Task: estimate the r2SCAN on r2SCAN+rVV10 geometries result for a surface Si atom (bonded to 2 Si and Ge, and to O of the adsorbate; 1.3 Å below the adsorbate-free surface's top heavy atom) beside reacted RuO4 (split into O3Ru (on Ge and Si) and O (on Si)) on hydrogen-passivated Si0.5Ge0.5(100)-2×1 surface (one H on each dimer atom) (surface coverage 0.82 nm⁻²) (remark: one random arrangement of the alloy; other products may be lower).
Answer: ground-state QTAIM charge of Si 1.01 e and Bader charge on Si in the core-hole state, including the charge of the hole -0.02 e

Task: estimate the LAK on r2SCAN geometries result for an O atom (neighbours Zn at 1.93 Å (which has 5 O), Zn at 1.94 Å (3 O), Zn at 2.03 Å (5 O), In at 2.17 Å (6 O); 3.0 Å from the defect) at an O vacancy holding one H (charge -1; as H on metal; the missing O was bonded to 4 Zn; nearest metals Zn at 1.8 Å, Zn at 1.9 Å, Zn at 2.4 Å, Zn at 2.6 Å and Zn at 3.2 Å) in amorphous In-Zn oxide (In:Zn = 1:5) (remark: such values missed their lab check; a learned potential made the glass; it may ionize in a larger cell; metals trap two of the electrons, and in HSE06 such forms are almost never as stable as charge +1).
Answer: ¹⁷O quadrupolar coupling constant C_Q -1.71 MHz and asymmetry parameter η of the electric field gradient tensor 0.73

Q: What does DD-PBE0 on r2SCAN geometries give for an extra Mg atom in hydrogenated amorphous silicon, with 10% H (charge +2, Fermi level at mid-gap, mean over cells' lowest sites) (remark: not checked against measurements; a learned potential made the glass; the glass settled further in some cells)?
A: The incorporation energy relative to an isolated Mg atom is -1.03 eV.

Task: estimate the B3LYP-D4/C-PCM with 12 explicit outer waters result for [Cu(HO2)2(H2O)3] in water (square pyramidal, doublet, ligand bound by 2 O, protonated at O ×2; ligand, in any protonation state: peroxide).
Answer: average distance from copper to the oxygen donor atoms of the ligand 1.964 Å, mean Cu–O(H2O) bond length 2.151 Å, count of donated hydrogen bonds to outer-sphere water 6 and H-bond count with outer waters (solute as acceptor) 6